A (11-20) slab of BaPt3 (space group No. 166) (9.1 Å film) was studied in PET-OMat-S (machine-learned potential), where its γ_surf equals 1.10 J/m2.
Within PET-OMAD-S (machine-learned potential), the (110) surface of CaMgYZn (space group P4mm) (12.6 Å film) is found to have a γ_surf of 0.76 J/m2.
A neutral Na vacancy in NaHSe (space group Ama2) (24-atom cell) was studied in HSE06, where its calculated largest energy gap near the Fermi level equals 3.109 eV, its calculated E_LUMO − E_HOMO equals 0.000 eV, its cell spin magnetic moment equals 1 μB and its max. atomic spin moment ms equals 0.165 μB.
A (100) slab of Cd3Zn3S4Se2 (space group No. 5) (12.1 Å film) was studied in PET-OMAD-S (machine-learned potential), where its γ_surf equals 0.38 J/m2.